| Crystal | Symmetry | Case | Theory | Remark | Result |
|---|---|---|---|---|---|
| monoclinic ZrO2 | No. 14 | Ga–La complex (Ga_Zr–La_Zr), charge -1, spin 1/2, about C1 symmetry, nucleus: Ga with 5 O at 1.91 to 2.05 Å, part of the defect, 2.89 Å from the atom with the most spin | HSE06 hybrid DFT | this charge is never the stable one | nuclear quadrupole coupling constant (NQCC) of gallium-69 -11.7 MHz; η_Q 0.49; local spin population from Voronoi analysis -0.005 electrons; s-orbital spin population in the atom's PAW sphere -0.002 electrons; p-projected spin magnetization within the atom's PAW sphere -0.004 electrons |
| Y-doped InP (F-43m, 6.1×10²⁰ cm⁻³, 3.12% of In sites substituted) | - | ordered doping with neutral centers, lattice parameters constrained to undoped r2SCAN+rVV10 values, excluding spin-orbit coupling | LAK on r²SCAN geometries | not checked against measurements | Ω_cell × rms electron–dopant matrix element M_kk′ for k and k′ 0.93 Å⁻¹ apart at 0.90 eV from the band edge 80 eV Å³ |
| loss of one H atom from adsorbed CH3OH to the Mo(321) surface, leaving CH2OH* and H*, at a CH2CHCH2 precoverage of 2.7 per nm² | - | slab cell with a surface area of 1.11 nm² | rev-vdW-DF2 | this method missed its lab check on clean surfaces' barriers; the layer rearranges into a higher form than its reference, and a lower one may exist; any barrier to entering the layer is left out | saddle-point energy with respect to the gaseous reactant -0.05 eV |
| initially bare Si-Co-Si-trilayer-terminated CoSi2(111) after adsorption of 0.9 I per nm² | - | reaction I(g) → I(surface), 1.10 nm² slab cell | r²SCAN+rVV10 | not checked against measurements | coverage-averaged reaction energy, 0 → this coverage -2.71 eV |
| reconstructed OH-terminated amorphous Al2O3 after substitution of OH by F at an areal density of 5.4 nm⁻² | - | recoil ejection of AlF from the surface, whole-group outward normal kick of AlF (shared ligands counted), surface bonds 3 Al-O + 1 F-Al, Al depth 2.24 Å below the highest atom, 1.11 nm² cell at 0 K | r2SCAN meta-GGA | not checked against measurements; a learned potential made the glass | unrelaxed binding energy of AlF (cost of removal as a neutral unit, all atoms fixed) 11.47 eV |
| zinc blende SiGe | No. 216 | Ag incorporated on the Si sublattice (Ag_Si), an ordered alloy, charge -1, spin 1, about C3v symmetry, nucleus: Ge with 3 Si at 2.36 to 2.39 Å and 1 Ag at 2.50 Å, 2.5 Å from the atom with the most spin, mean of 3 alike | r²SCAN on HSE06 geometries | the ground state is unsure | local spin population from Voronoi analysis 0.249 electrons |
| a-Ta2O5 functionalized with OH at 4.7 groups/nm² | - | C atom (in C8H26HfN4; bonded to 3 H and N; C-N 1.45 Å; one of 7 alike) of reacted Hf(NMe2)4 (turned into C8H26HfN4 (with H2 from the slab, on O)), surface coverage 0.79 nm⁻² | r²SCAN ΔSCF on r²SCAN+rVV10 geometries | not checked against measurements; one small patch, and a learned potential made the glass; the surface is metastable, as it has a lower form; other products may be lower | C 1s CLS referenced to C bonded to 3 H and N in free Hf(NMe2)4, average of 8 like atoms -0.09 eV; C 1s ΔE_i, initial-state part, relative to C bonded to 3 H and N in gaseous Hf(NMe2)4, averaged over 8 such atoms 0.76 eV; screening contribution to the C 1s CLS relative to gas-phase TDMAHf (C bonded to 3 H and N, averaged over 8 such atoms) -0.85 eV |
| reaction Ru(dmbd)(CO)3* → Ru(CO)3* + dmbd* on Al-terminated RuAl(100) precovered with 22.3 Ru per nm² | - | 1.61 nm² cell, dmbd: 2,3-dimethylbutadiene | r²SCAN+rVV10//rev-vdW-DF2 | the same calculation in rev-vdW-DF2 missed its lab check on clean surfaces' barriers; the surface itself rearranges; may include the slab's own magnetism; the layer rearranges into a higher form than its reference, and a lower one may exist; the search may have missed a lower arrangement of the layer; no saddle was found on the path; it binds differently on the clean surface; the clean surface's value is doubtful | ΔE_max of the proposed path (covered − clean surface, gas-phase reference) -4.47 eV |
| CH3CHI adsorbed on Rh(111) already carrying 9.9 CO adsorbates per square nanometre | - | slab cell with a surface area of 1.01 nm² | rev-vdW-DF2 | the layer rearranges into a higher form than its reference, and a lower one may exist; an adsorbed state may be short-lived | net adsorbate charge (Bader partitioning of the electron density) 0.41 e; work function shift upon adsorption -0.65 eV; highest-frequency harmonic mode of the adsorbate 3076 1/cm |
| MgAl2O4 (amorphous) | - | one Kr atom, site of lowest insertion energy in one supercell, nearest atom of the unperturbed glass 2.56 Å from its center, tightest contact Kr–O 2.85 Å | PBE0-D3(BJ) on r²SCAN+rVV10 geometries | not checked against measurements; a learned potential made the glass | incorporation energy E_inc (free-gas reference, negative means bound) 0.92 eV |
| bare (10-10)-oriented GaN surface | - | ordered monolayer of the thiol C6HF5S (R-SH → RS* + H*, R = pentafluorophenyl, H* on a surface anion), 4.06 molecules per square nanometre, with 2 in the computational cell | optB88-vdW on rev-vdW-DF2 geometries | this kind of calculation missed its lab check; such changes were mostly too negative | surface-dipole contribution to the work function change on coating (vacuum-level step, no band bending) 0.91 eV |
| gas-phase reaction Ru(acac)2(CO) + SiH3NHSiH3 → RuH(N(SiH3)2)(acac)2(CO) | - | second reactant: a molecular model of an imide bridge; surface modeled: silicon nitride; acac: acetylacetonate | ωB97X-D3(BJ) | a species has a lower, rearranged form; the path may end in a higher isomer of the product | ΔS_rxn at 298 K and 1 bar -201.0 J/(mol K); ΔZPVE from reactants to products 1.1 kJ mol⁻¹ |
| (001) face of fluorinated anatase TiO2 with a terminal F coverage of 4.7 per nm² | - | etch step HBr(g) → Br (on 1 Ti) + H (on 1 O), with the surface's Ti-F formed (HBr splitting its H-Br bond, starting over Ti and O), 1.28 nm² slab cell | ωB97M-V//r²SCAN+rVV10 | not checked against measurements | initial-state adsorption energy E_ads (negative values indicate binding) -0.32 eV; ΔE_rxn (separated reactants → product) -0.74 eV |
| Pca2₁ HfO2 with 6.25% Sc on cation sites, compensated by vacancies on 1.56% of O sites | - | +1% biaxially strained (111) film, disorder represented by a single Hf30Sc2O63 SQS, concerted polarization flip via Pbcm as the oxygens pass between cations from one side of their plane to the other | DFT (PBEsol) | the same calculation in r2SCAN+rVV10 missed its lab check; real films switch at far lower fields | forward-switching intrinsic E_c, from the steepest gradient of the energy–polarization path 19.2 MV/cm; backward intrinsic coercive field (maximum-slope estimate from the switching path) 18.9 MV/cm |
| aqueous acid–base equilibrium [Ge(C2H3O2)(C2H4O2)(OH)3] ⇌ H⁺ + [Ge(C2H3O2)2(OH)3]⁻ | - | ligand, in any protonation state: acetate | LC-ωPBE-D3(BJ)/SMD//B3LYP-D4 with no outer waters and a literature proton hydration energy | the same calculation in ωB97M-V/SMD missed its lab check; the method's mean absolute error on like measurements is 4.1 log units | negative base-10 logarithm of the acid dissociation constant at 25 °C 2.9 |
| Ir(111) (clean) | - | band of the rock of CH2 bonded to C and Ir (mixed with the rock of CH3 bonded to C; 2 modes per cell) at the reacting site after the step ZnEt* → Zn* + Et* (earlier: ZnEt2 dissociates at its bond to Et), 1.0 nm² per periodic cell | rev-vdW-DF2 | not checked against measurements; the product may have lower forms | per-cell infrared absorption intensity for light polarized normal to the surface 0.0 km/mol |
| the reaction SiH4* → SiH3* + H* on Si-terminated IrSi(011) (axes b < a < c) precovered with 8.9 Cl per nm² | - | 1.57 nm² cell | optB88-vdW//rev-vdW-DF2 | the same calculation in rev-vdW-DF2 missed its lab check on clean surfaces' barriers; any barrier to entering the layer is left out | saddle-point energy with respect to the gaseous reactant 0.29 eV |
| non-crystalline Ga-Zn oxide of metal composition Ga:Zn = 1:1 | - | O atom (bonded to 2 Ga and 1 Zn; 3.59 Å from the defect) at an O vacancy (charge +2; the missing O was bonded to 1 Ga and 3 Zn; nearest metals Ga at 2.2 Å, Zn at 2.7 Å, Zn at 2.8 Å, Zn at 2.8 Å and Zn at 3.1 Å) | r2SCAN meta-GGA | such values missed their lab check; a learned potential made the glass; includes a lasting rearrangement of the glass | oxygen-17 quadrupolar coupling C_Q 5.30 MHz; asymmetry parameter η of the electric field gradient tensor 0.63 |
| cubic Sc2O3 | No. 206 | diffusion of interstitial Ar, path: the lowest for long-range travel, charge 0 | DFT (PBEsol) | not checked against measurements | lowest principal value of the migration dipole tensor, P_saddle − ⟨P_ground⟩ with the ground state averaged over its orientations (positive when it dilates the lattice) -8.5 eV; ΔP_2 (ΔP_1 ≤ ΔP_2 ≤ ΔP_3), principal values of the saddle-point elastic dipole minus the orientation-averaged ground-state dipole, positive = expansive 4.4 eV; max. principal value of the migration dipole tensor, transition state minus orientational average of the ground state (> 0 for expansion) 9.2 eV |
| gaseous RuF2(CO)4 | - | name: tetracarbonyldifluororuthenium | G0W0@ωB97X-D3(BJ)//ωB97X-D3(BJ) | not checked against measurements | vertical ionization energy from occupied level 7 (counted from the HOMO, degenerate levels as one) 13.4 eV; vertical ionization energy from occupied level 8 (counted from the HOMO, degenerate levels as one) 15.9 eV; vertical ionization energy from occupied level 9 (counted from the HOMO, degenerate levels as one) 17.1 eV; vertical ionization energy from occupied level 10 (counted from the HOMO, degenerate levels as one) 17.6 eV; vertical ionization energy from occupied level 11 (counted from the HOMO, degenerate levels as one) 17.9 eV; vertical ionization energy from occupied level 12 (counted from the HOMO, degenerate levels as one) 20.2 eV |
| 4H-SiC | - | Mg–C complex (Mg_Si–C_i), 4H polytype, charge +1, Cs symmetry, local vibrational mode: the 7th highest of 8, mostly of atoms other than the defect's C and Mg, in a phonon gap | r2SCAN meta-GGA | its lab check passed, but had no case like this | ω_harm 645 1/cm; ω_harm (¹²C → ¹³C at the defect's C) 645 1/cm; harmonic vibrational frequency with carbon-13 substituted for carbon-12 at a neighbouring site 2.11 Å from the defect's magnesium atom 644 1/cm |
| RhCl3 + (CH3)2NNH2 → Rh(CH3N(CH3)NH)Cl2 + HCl (protonolysis, gas phase) | - | - | ωB97X-D3(BJ) | - | H–N interatomic distance for the bond undergoing reaction in the second reactant 1.01 Å; Mayer bond order of the second reactant's reacting hydrogen–nitrogen bond 0.99 |
| rutile SnO2 | No. 136 | In–N complex (In_Sn–N_O), lowest-energy configuration for each charge state | r2SCAN meta-GGA | the pair may not be bound; the supercell may bias an open shell's anisotropy; not checked against measurements | minimum principal component of the elastic dipole tensor, charge state -1, Fermi level at the valence band maximum (positive for expansion) 6.8 eV; elastic dipole tensor, middle principal component, q = -1, E_F at VBM, positive if the defect expands the lattice 10.9 eV; elastic dipole tensor, max. principal value (q = -1, E_F at VBM, > 0 for expansion) 12.6 eV |
| wurtzite AlN | P63mc | Ca on Al's site next to Li on Al's site, charge 0, spin 1/2, about C1 symmetry, nucleus: Al with 4 N at 1.84 to 1.99 Å, 1.99 Å from the atom with the most spin | r²SCAN on HSE06 geometries | - | ²⁷Al nuclear quadrupole coupling constant (NQCC) 9.27 MHz; local spin population from Voronoi analysis 0.005 electrons |